crystal; space group; theory; bulk modulus (K) [GPa]
Ta2InBiO8; No. 2; DFT-r2SCAN; 146